At the PET-OMat-S (machine-learned potential) level, AuGaS2 (space group P42/m) shows a shear modulus (VRH average) of 4.74 GPa, an aggregate Young's modulus Y (VRH) of 11.65 GPa, a C11 of 14.37 GPa, a C12 of -3.92 GPa, a C13 of 3.34 GPa and a C33 of 48.64 GPa. At the DFT (r2SCAN) level, Zr4NiPt3Ge4 (space group Pm) (under uniaxial strain of -3% in the [010] direction) shows a computed E_g of 0.00 eV. According to DFT (PBEsol), Ba2NiAg3Si2 (space group P3m1) has a V/N of 23.1 Å³/atom. According to MACE-MPA-0 (machine-learned potential), stannite-type Cu2CdSnTe4 (-2.4% (110) biaxial strain) has an energy difference ΔE with respect to the unstrained lattice of 8.194 meV per atom and a direction-averaged in-plane stress σ_ip (positive for tension) of -1.754 GPa. At the DFT (r2SCAN) level, ordered In0.75Ga0.25Sb (space group I-42m) (under uniaxial strain of +2% in the [110] direction) shows an energy difference ΔE with respect to the unstrained lattice of 2.494 meV per atom and a uniaxial stress σ (positive in tension) of 1.206 GPa. At the rev-vdW-DF2 level, V3Te2Se4 (space group Cm) (under uniaxial strain of +1% in the [010] direction) shows a V/N of 21.2 Å³/atom. At the DFT (PBEsol) level, MgLa2Co2 (space group Cmmm) (ferromagnetically ordered) shows a lattice constant a of 3.927 Å, a lattice parameter b of 14.39 Å, a cell length c of 4.038 Å, a density of 6.114 g/cm³ and an average nearest-neighbor distance of 2.681 Å. At the DFT (r2SCAN) level, Ca3Mg2Li2P4 (space group P-3m1) shows a strong-absorption onset (α = 10 μm⁻¹) of 2.690 eV, a power reflection coefficient at 589 nm of 27.00 %, a refractive index at 589 nm of 3.163, an imaginary refractive index (589 nm) of 0.000, a refractive index at 193 nm of 1.511 and an imaginary refractive index (193 nm) of 2.260. According to PET-OMat-S (machine-learned potential), Zr3Ga4 (space group Immm) (remark: without LO-TO splitting) has a top zone-centre optical mode of 297 1/cm. At the DFT (LDA) level, C4OS5 (space group Pc) (external pressure of 8 GPa) shows a m_h* (harmonic average over directions) of 1.059 m0. According to r2SCAN+D3(BJ), C16H4Cl4N4 (space group P-1) (+1% (010) biaxial strain, out-of-plane dimension fixed) (remark: doubtful) has a m_h* (harmonic average over directions) of 1.356 m0. At the DFT (PBEsol) level, BiGaSO6 (space group P312) shows a low-frequency dielectric constant of 31.5. At the r2SCAN+rVV10 level, LaMnSbO6 (space group P312) (-2% biaxial strain in the (0001) plane) shows a V/N of 12.8 Å³/atom. At the PBEsol+D3(BJ) level, C8H10N2O6 (space group P1) (at 3 GPa) shows a computed E_g^dir of 1.993 eV. At the DFT (PBEsol) level, CuAgCdSiSe2Te2 (space group Aem2) shows a V/N of 26.1 Å³/atom. According to DFT (r2SCAN), SrPbCo4C4 (space group I422) has a V/N of 15.7 Å³/atom. At the r2SCAN+D3(BJ) level, C10H4Bi2S2 (space group P21/c) shows a lattice constant a of 3.529 Å, a lattice parameter b of 8.969 Å, a cell length c of 16.28 Å, a density of 3.945 g/cm³, an average nearest-neighbor distance of 1.383 Å and a conventional unit-cell parameter β of 97.95 degrees. At the rev-vdW-DF2 level, Ga6Se5S (space group P3m1) (remark: without LO-TO splitting) shows a top zone-centre optical mode of 317 1/cm. At the HSE12s level, Hf9Ni11 (space group I4/m) (external pressure of 2 GPa) shows a computed E_g of 0.00 eV. At the DFT (PBEsol) level, SrCaNi4F12 (space group C2/m) (+2% biaxial strain in the (001) plane, other dimensions held) shows a largest atomic spin magnetic moment of 1.696 μB and a direction-averaged in-plane stress σ_ip (positive for tension) of 3.269 GPa. At the SevenNet-0 (machine-learned potential) level, La2LuScO6 (space group P-6m2) shows a C44 of 25.35 GPa, a Poisson's ratio (Voigt–Reuss–Hill average) of 0.355, a longitudinal sound speed in the polycrystalline material of 5.606 km s⁻¹, a S-wave velocity of the polycrystalline material of 2.660 km s⁻¹ and a Debye temperature Θ_D from the average sound velocity of 331.9 K. According to PET-OMat-S (machine-learned potential), CrFePt2 (space group C2/m) has a S-wave velocity of the polycrystalline material of 2.611 km s⁻¹ and a Debye temperature Θ_D from the average sound velocity of 366.7 K. At the r2SCAN+D3(BJ) level, LaHBrI (space group P-3m1) (lattice parameters set to YHBrI values) shows a computed E_g of 3.14 eV. At the DFT (r2SCAN) level, Rb2Sn2AsBi (space group P3m1) (lattice parameters set to Rb2Sn2SbBi values) shows an average nearest-neighbor distance of 3.180 Å and an average of the 3 shortest interatomic distances from the As site of 2.870 Å.